First-principles data

crystal  symmetry  system  method  remark  result
Sn3Ge3Se4Te2  Cm  Bi substituting for Te (next to 4 Ge and 2 Sn), 1 in 6  r2SCAN  -  lattice constant a 18.33 Å; lattice constant b 4.136 Å; lattice constant c 8.844 Å; mean distance from the doped site to its 6 nearest neighbours 3.047 Å; change in volume per atom -0.183 %
IrRhP4  Pc  -  PBEsol  -  volume 15.0 Å³/atom
BeSnPAs  Cc  V$_\text{P}^{0}$, relative to the pure elements, supercell of 32 atoms  r²SCAN+SOC  doubtful: it includes the strain energy of another functional's geometry  formation energy 2.17 eV
ordered In$_{0.75}$Ga$_{0.25}$S  Pm  V$_\text{S}^{0}$ (site 4 of 4), relative to the pure elements, supercell of 32 atoms  LDA  doubtful: it includes the strain energy of another functional's geometry  formation energy 2.68 eV